DFT results

We ran r2SCAN on NaIF4 in I4/mcm and found that its mh* (ab plane) is 23 m_e and its hole effective mass along the c axis is 21 m_e.
When Cr2EuKO8 in C2/m is calculated with r2SCAN, the effective mass of holes in the a direction is 4.7 m_e and the hole effective mass along [010] is 14 m_e.
We ran r2SCAN on Cu2TlRb2F7 in I4/mmm and found that its magnitude of ms(Cu) with SOC is 0.75 μ_B.
We ran r2SCAN on rock-salt scandium monosulfide in Fm-3m and found that its L* value is 86, its CIELAB a* is -5, its CIE 1976 b* coordinate is 38 and its chroma C* is 38.
When In2YNaBr6 in R3 is calculated with r2SCAN+rVV10 shifted to the HSE06 gap, the optical absorption edge at 1 μm⁻¹ (direct transitions only) is 4.11 eV, the theoretical E_onset − Eg is 0.07 eV, the optical absorption edge at 10 μm⁻¹ (direct transitions only) is 4.28 eV, the α_dir(589 nm) is 0.00 per μm and the ideal solar conversion efficiency of a 0.5 micron thick PV cell without phonon-assisted absorption is 0.0 %.
When PtBa6O5 in C2/m is calculated with r2SCAN, the second-order elastic constant C44 is 28.8 GPa, the second-order elastic constant C55 is 34.3 GPa, the second-order elastic constant C66 is 22.1 GPa, the second-order elastic constant C15 is -3.6 GPa, the second-order elastic constant C25 is 2.1 GPa and the second-order elastic constant C35 is -0.9 GPa.
We ran r2SCAN+rVV10 on EuSnI4 in P2/m and found that its average volume per atom is 42.1 Å3/atom.
When ordered ScHf0.25Zr0.75 in Pmn21 is calculated with r2SCAN, the plasma frequency is 2.30 eV, the √⟨v_F²⟩ is 1.98 ×10⁵ m/s, the interconnect figure of merit ρλ is 19.8 ×10⁻¹⁶ Ω m², the smallest principal plasma frequency is 2.27 eV, the maximum Drude plasma frequency is 2.35 eV and the resistivity–mean free path product along the best axis is 18.8 ×10⁻¹⁶ Ω m².
We ran r2SCAN+rVV10 on Na3CmCl6 in R3 and found that its size of the spin moment μS per curium atom with spin-orbit interaction included is 6.50 μ_B and its net spin magnetic moment including spin–orbit interaction is 6.84 μB per formula unit.
We ran r2SCAN on CuGdS2 in P21/c and found that its E above hull is 0.0 meV per atom, its atomisation energy per atom is 5.05 eV per atom and its D_calc is 6.24 g cm⁻³.
We ran r2SCAN on MgLa2 in I4/mmm and found that its magnetic moment is 0.26 μ_B/atom.
We ran r2SCAN shifted to the HSE06 gap on FrLi3Cl4 in Cmcm and found that its refractive index n (λ → ∞) is 1.67, its high-frequency dielectric constant is 2.80, its refractive index n (λ = 589 nm) is 1.69, its zero-frequency electronic birefringence Δn(0) is 0.013, its birefringence at 589 nm is 0.014 and its Abbe number is 50.
When MnCd2Se3 in Cc is calculated with HSE06, the theoretical energy band gap is 2.04 eV.
We ran r2SCAN on RuMo2V3 in P4/mmm and found that its V 3d partial density of states at the Fermi level per eV per V atom is 0.56, its Mo 4d partial density of states at the Fermi level per eV per Mo atom is 0.62 and its Ru 4d partial density of states at the Fermi level per eV per Ru atom is 0.46.
When C38H32As2 in C2 is calculated with r2SCAN + SOC, the valence-band spin splitting Δv is 0.00 meV and the conduction band spin-splitting energy is 0.00 meV.
We ran r2SCAN on Rh4CoCr3 in I4/mmm and found that its bulk resistivity times mean free path along the axis where the product is largest is 22.0 ×10⁻¹⁶ Ω m².
When Tm2Si2O7 in C2/m is calculated with r2SCAN, the energy separation between the two highest valence bands is 0.07 eV.
When Ba2LuAuO6 in Fm-3m is calculated with r2SCAN, the theoretical minimum direct band gap is 1.90 eV and the theoretical Eg (with SOC) is 1.85 eV.
When HoLi2CsI6 in R-3 is calculated with r2SCAN+rVV10, the first-neighbor distance r(Li–I) is 2.98 Å, the first-neighbor distance r(Ho–I) is 3.00 Å and the first-neighbor distance r(Cs–I) is 3.81 Å.
We ran r2SCAN on HfWB2 in Amm2 and found that its mean ε2 over 800–2500 nm (interband only, no Drude term) is 39.
When LaSi3 in Cmcm is calculated with r2SCAN, the theoretical energy band gap is 0.00 eV.
We ran r2SCAN on Ni5InSb in P4/mmm and found that its ⟨V_Bader⟩(Ni) is 12.7 Å³, its ⟨V_Bader⟩(In) is 14.2 Å³ and its ⟨V_Bader⟩(Sb) is 19.7 Å³.
When CdAu3 in I4/mmm is calculated with r2SCAN, the ⟨V_Bader⟩(Au) is 19.1 Å³ and the ⟨V_Bader⟩(Cd) is 14.9 Å³.
When DyGdS2Cl2 in Pmm2 is calculated with r2SCAN+rVV10 (remark: 4f levels left out), the E above hull is 32 meV per atom, the D_calc is 4.72 g cm⁻³ and the total magnetization excluding the 4f moments of dysprosium is 0.00 μB per formula unit.
We ran r2SCAN on Ba2SmOsO6 in Fm-3m and found that its per-atom electron population of the occupied Ba(5p) states is 5.9, its band center ε_5p − E_VBM of occupied Ba states is -12.50 eV, its per-atom electron population of the occupied Sm(5d) states is 1.4, its band center ε_5d − E_VBM of occupied Sm states is -3.93 eV, its per-atom electron population of the occupied Os(5d) states is 5.2 and its band center ε_5d − E_VBM of occupied Os states is -4.51 eV.
When KTlCu2F6 in I422 is calculated with r2SCAN+U, the principal EFG component Vzz at the K site is -0.094 ×10²¹ V/m², the (Vxx − Vyy)/Vzz at the K site is 0.00, the absolute value of the nuclear quadrupole coupling constant of potassium is 0.138 MHz, the max. NQR freq. (K) is 0.069 MHz, the principal EFG component Vzz at the Tl site is -0.82 ×10²¹ V/m² and the (Vxx − Vyy)/Vzz at the Tl site is 0.00.
When Sr3P4O13 (strontium tetraphosphate) in P-1 is calculated with r2SCAN, the rate of change of the band gap with pressure is 80.2 meV/GPa, the theoretical slope of Eg versus the natural logarithm of volume is -4.82 eV, the theoretical direct-gap volume deformation potential aV is -4.87 eV and the bulk modulus B is 60.2 GPa.
When ZnMn4S8 in F-43m is calculated with r2SCAN, the shear modulus G is 28.3 GPa, the Young's modulus is 73.9 GPa, the lateral contraction ratio ν is 0.31, the D_calc is 3.71 g cm⁻³, the bulk modulus B is 63.6 GPa and the universal anisotropy is 0.93.
We ran r2SCAN on SrRuIrB2 in I-4m2 and found that its Bader partial charge averaged over Sr sites is 1.43 e, its Bader partial charge averaged over Ru sites is -0.31 e, its Bader partial charge averaged over Ir sites is -0.81 e and its Bader partial charge averaged over B sites is -0.16 e.
When VCN2F in Cmcm is calculated with r2SCAN+rVV10 shifted to the HSE06 gap, the optical absorption edge at 1 μm⁻¹ (direct transitions only) is 2.95 eV, the theoretical E_onset − Eg is 0.19 eV, the optical absorption edge at 10 μm⁻¹ (direct transitions only) is 3.06 eV, the α_dir(589 nm) is 0.00 per μm and the ideal solar conversion efficiency of a 0.5 micron thick PV cell without phonon-assisted absorption is 4.9 %.
We ran HSE06 on VB4O7 in Cmcm and found that its highest V on-site moment magnitude within atom-centered spheres is 2.26 μ_B.
When Hf2ON2 in I4/mmm is calculated with HSE06, the theoretical energy band gap is 3.02 eV.